Crystal & Symmetry & Method & Result & expt. \\
\hline
In$_{3}$NiAg & P3m1 & r²SCAN & density 8.555 g/cm³; mean distance to the nearest neighbour 2.702 Å; lattice constant a 4.576 Å; lattice constant c 5.469 Å; mean distance from the Ag site to its 11 nearest neighbours 2.911 Å & - \\
barium dioxide & Immm & r²SCAN & density 5.121 g/cm³; mean distance to the nearest neighbour 1.905 Å; lattice constant a 4.499 Å; lattice constant b 4.647 Å; lattice constant c 5.253 Å; mean distance from the Ba site to its 8 nearest neighbours 2.739 Å & BaO2 (tetragonal, I4/mmm): density = 5.43 g/cm³ \\
Pd$_{2}$SSe & P$\bar{4}$m2 & r²SCAN & density 6.619 g/cm³; mean distance to the nearest neighbour 2.370 Å; lattice constant a 3.583 Å; lattice constant c 6.327 Å; mean distance from the Pd site to its 4 nearest neighbours 2.391 Å & - \\
Ga$_{5}$BN$_{6}$ & P3m1 & r²SCAN & density 5.846 g/cm³; mean distance to the nearest neighbour 1.846 Å; lattice constant a 3.098 Å; lattice constant c 15.16 Å; mean distance from the B site to its 4 nearest neighbours 1.771 Å & - \\